Simulation summary

one-shot HSE06 on r2SCAN+rVV10 orbitals and geometries run on a free-standing (100) film of 8 cation layers cut from tetragonal (P42/nmc) HfO2, indexed on a 3.6 × 3.6 × 5.2 Å cell, with 1 × (O replaced by NH) on each face per 37 Å² cell (remark: not checked against measurements) finished: total energy of the corresponding bulk phase relative to the bulk m-phase (P21/c) = 155.5 meV per cation
one-shot HSE06 on r2SCAN+rVV10 orbitals and geometries run on free-standing Hf0.5Zr0.5O2 slab (parent phase: tetragonal P42/nmc, orientation: (110), cation layers: 6), hkl for a 3.6 × 3.6 × 5.2 Å cell, Hf/Zr planes alternating, +1 O (peroxide) per face per 26 Å² (remark: not checked against measurements) finished: total energy of the corresponding bulk phase relative to the bulk m-phase (P21/c) = 125.9 meV per cation
HSE06 on r2SCAN+rVV10 geometries run on isolated slab with 4 metal-atom layers built from bulk Fm-3m ZrO2 in the (100) orientation, no adsorbates (remark: not checked against measurements) finished: total energy of the corresponding bulk phase relative to the bulk m-phase (P21/c) = 169.9 meV per cation